{"compound": "hexagonal YGaO3", "space_group": "P6_3cm", "system": "tellurium at the gallium position, 1 of 6 replaced", "method": "r2SCAN meta-GGA", "remark": "doubtful: the cell isn't fully relaxed", "substitutional energy [eV]": 4.68}
{"compound": "ordered CuInSe1.5S0.5", "space_group": "C2", "method": "GGA-PBEsol", "G_H [GPa]": 23.68, "isotropic Young's modulus in the Voigt–Reuss–Hill (VRH) scheme [GPa]": 63.46, "highest zone-center phonon frequency of the computed cell [cm^-1]": 294.5, "alloy formation enthalpy from the I-42d parent compounds CuInSe2 and CuInS2 [meV per atom]": 1.473, "VRH Poisson's ratio": 0.340, "polycrystalline P-wave velocity [km/s]": 4.176}
{"compound": "PtPdSn4", "space_group": "P4/mmm", "system": "Cu substituting for Pt, 1 in 4", "method": "GGA-PBEsol", "substitutional energy [eV]": 1.37}
{"compound": "CaMg2S3", "space_group": "Immm", "system": "(010) surface, 10.8 Å film", "method": "DFT-LDA", "remark": "doubtful: it includes the strain energy of another functional's geometry", "specific surface energy [J/m^2]": 0.53}
{"compound": "ordered Cd0.6Zn0.4Te", "space_group": "Cm", "method": "HSE06 hybrid DFT", "bulk elastic modulus [GPa]": 42}
{"compound": "ordered Zr0.5Ti0.5CuSi2", "space_group": "P4mm", "system": "neutral vacant zirconium site, 32-atom supercell, elemental reference states", "method": "DFT-LDA", "remark": "doubtful: it includes the strain energy of another functional's geometry", "formation energy [eV]": 4.89}
{"compound": "SiO2", "space_group": "Ibam", "system": "V substituting for Si (site 2 of 2), 1 in 12", "method": "BLYP", "net spin magnetic moment per cell [Bohr magnetons]": 1, "largest atomic spin magnetic moment [Bohr magnetons]": 0.887}
{"compound": "Fe3CoNi", "space_group": "P4mm", "system": "(110) surface, 5.2 Å film", "method": "vdW-DF-C09", "remark": "doubtful: it includes the strain energy of another functional's geometry", "specific surface energy [J/m^2]": 3.19}
{"compound": "Ag2GaS3", "space_group": "Cc", "system": "As substituting for S (site 3 of 3), 1 in 24", "method": "r2SCAN meta-GGA", "lattice constant a [angstrom]": 6.798, "lattice constant b [angstrom]": 12.15, "unit-cell edge length c [angstrom]": 6.712, "average bond length at the dopant site (4 nearest neighbors) [angstrom]": 2.505, "relative change in mean atomic volume [%]": 0.388}
{"compound": "Ti5Al2CN2", "space_group": "R-3m", "system": "Pb substituting for Ti (next to 6 N), 1 in 20", "method": "GGA-PBEsol", "electronic DOS in a window of about ±0.4 eV centered on the Fermi energy [states/eV per atom]": 0.447}
{"compound": "ordered Sn0.25Si0.75", "space_group": "P-4m2", "method": "HSE06 hybrid DFT", "calculated energy gap [eV]": 0.61}
{"compound": "hafnium platinum germanide (HfPtGe)", "space_group": "Pnma", "system": "neutral hafnium-on-platinum antisite, calculated in a cell of 24 atoms", "method": "HSE06 hybrid DFT", "calculated energy gap between occupied and unoccupied states [eV]": 0.000}
{"compound": "BeZnS2", "system": "(11-20) film, about 7 Å thick ({110} on the underlying cubic axes), with O for the outermost S", "method": "DFT-LDA", "valence band maximum below the vacuum level [eV]": 6.20}
{"compound": "Zr2SbP", "space_group": "P63/mmc", "system": "(11-20) surface, 3.8 Å film", "method": "HSE06 hybrid DFT", "remark": "doubtful: it includes the strain energy of another functional's geometry", "specific surface energy [J/m^2]": 1.22}
{"compound": "intermetallic CaPtZnAl2", "space_group": "I4mm", "method": "DFT-LDA", "electronic DOS in a window of about ±0.4 eV centered on the Fermi energy [states/eV per atom]": 0.490}
{"compound": "Y6Cu2Zn3Ag", "space_group": "I4mm", "method": "r2SCAN meta-GGA", "electronic DOS in a window of about ±0.4 eV centered on the Fermi energy [states/eV per atom]": 0.719, "G_H [GPa]": 34.02, "isotropic Young's modulus in the Voigt–Reuss–Hill (VRH) scheme [GPa]": 87.67, "VRH Poisson's ratio": 0.289, "polycrystalline P-wave velocity [km/s]": 4.365, "polycrystalline transverse sound velocity [km/s]": 2.380}
{"compound": "niobium rhodium arsenide (NbRhAs)", "space_group": "Pnma", "method": "RPA@r2SCAN", "formation enthalpy [eV/atom]": -0.68}
{"compound": "Sr3PbGe2Se8", "space_group": "C2", "method": "GGA-PBEsol", "hole conductivity effective mass (directional harmonic mean) [mₑ]": 0.854, "alloy formation enthalpy from the Ama2 parent compounds Sr2GeSe4 and Pb2GeSe4 [meV per atom]": 0.540}
{"compound": "intermetallic WPt6Au", "space_group": "P4/mmm", "system": "neutral tungsten-on-gold antisite, 32-atom supercell, elemental reference states", "method": "PET-MAD-S 1.6 (machine-learned potential)", "formation energy [eV]": 0.10}
{"compound": "CdSbAsO5", "space_group": "P-1", "method": "LAK", "remark": "doubtful: it includes the strain energy of another functional's geometry", "formation enthalpy [eV/atom]": -1.57}
{"compound": "Sc3RhGaAl2Ge2", "space_group": "Amm2", "method": "LAK", "electronic DOS in a window of about ±0.4 eV centered on the Fermi energy [states/eV per atom]": 0.312}
{"compound": "ordered HfTa2Si1.5Ge0.5", "space_group": "Amm2", "method": "AM05", "electronic DOS in a window of about ±0.4 eV centered on the Fermi energy [states/eV per atom]": 0.309}
{"compound": "cadmium mercury telluride (CdHg2Te3)", "space_group": "I-4m2", "system": "(1 0 0) slab, 6.9-Å-thick slab", "method": "HSE06 hybrid DFT", "electron affinity χ [eV]": 3.85}
{"compound": "magnesium lanthanum aluminum sulfide (MgLa3AlS7)", "space_group": "P6_3", "system": "selenium at the sulfur position (site 3 of 3), 1 of 14 replaced", "method": "r2SCAN meta-GGA", "lattice constant a [angstrom]": 10.26, "unit-cell edge length c [angstrom]": 6.181, "average distance from the dopant site to its nearest neighbor [angstrom]": 2.384, "relative change in mean atomic volume [%]": 0.972}